According to GGA-PBEsol, tetragonal MgSr2Al7 (P-4m2) has a C44 of 41.60 GPa, a VRH Poisson's ratio of 0.213, a longitudinal sound speed in the polycrystalline material of 6.058 km s⁻¹, a polycrystalline transverse sound velocity of 3.660 km s⁻¹ and an elastic Debye temperature θ_D of 427.7 K.
At the GGA-PBEsol level, rhombohedral Sn3Ge4 (R-3m) shows an elastic Debye temperature θ_D of 257.9 K.
At the GGA-PBEsol level, CoPt2NiSi2 (R3m) shows a C33 of 213.5 GPa, a C44 of 89.86 GPa, a VRH Poisson's ratio of 0.347, a longitudinal sound speed in the polycrystalline material of 5.120 km s⁻¹, a polycrystalline transverse sound velocity of 2.481 km s⁻¹ and an elastic Debye temperature θ_D of 349.0 K.
At the GGA-PBEsol level, rhombohedral Sr3Ca3SiS8 (R-3m) (remark: without LO-TO splitting) shows a maximum zone-center phonon frequency (no LO-TO splitting) of 328 1/cm.
At the DD-RSH-CAM+SOC level, rhombohedral Ca4N2ClI (R-3m) (ε_biax = -2.4% in the (11-20) plane) shows a theoretical electronic band gap of 3.8 eV.
At the GGA-PBEsol level, orthorhombic V2W2C3 (Imm2) shows a density of electronic states g(E) within roughly 0.2 eV on either side of the Fermi level of 0.551 states/eV per atom, a shear modulus (VRH average) of 192.1 GPa, an E_Hill of 478.9 GPa, a VRH Poisson's ratio of 0.247, a longitudinal sound speed in the polycrystalline material of 7.077 km s⁻¹ and a polycrystalline transverse sound velocity of 4.104 km s⁻¹.
At the r²SCAN level, tetragonal PoAl2S4 (I4/m) shows a mean high-frequency relative permittivity of 5.854, an isotropically averaged refractive index n(λ → ∞) of 2.419 and an optical anisotropy Δn (n_e − n_o) of -0.455.
According to r²SCAN, Al3NiPt4 (I4/mmm) has a cell volume per atom of 14 Å3/atom.